| Compound | Case | Theory | Remark | Result |
|---|---|---|---|---|
| tetragonal polymorph of ZrO2 (P42/nmc) with silicon replacing 6.25% of the host cations | clamped to the polar phase's (111) plane at -1% biaxial strain, in its own lowest orientation, one quasi-random Zr30Si2O64 cell | r2SCAN+rVV10 | the tetragonal cell is distorted, and is tetragonal only on average | mean net Bader charge of Si 3.30 e; mean net Bader charge of Zr 2.70 e; mean net Bader charge of O -1.37 e |
| antipolar orthorhombic (Pbca) Hf0.5Zr0.5O2 doped with 6.25 cat.% Si | clamped to the polar phase's (111) plane at -2% biaxial strain, in its own lowest orientation, one quasi-random Hf15Zr15Si2O64 cell | r2SCAN+rVV10 | - | mean net Bader charge of Si 3.28 e; mean net Bader charge of Hf 2.72 e; mean net Bader charge of Zr 2.69 e; mean net Bader charge of O -1.37 e |
| P21/c HfO2 with 6.25% of the cations replaced by Si | clamped to the polar phase's (111) plane at -1% biaxial strain, in its own lowest orientation, one quasi-random Hf30Si2O64 cell | r2SCAN+rVV10 | the monoclinic phase is strongly distorted | mean net Bader charge of Si 3.30 e; mean net Bader charge of Hf 2.73 e; mean net Bader charge of O -1.38 e |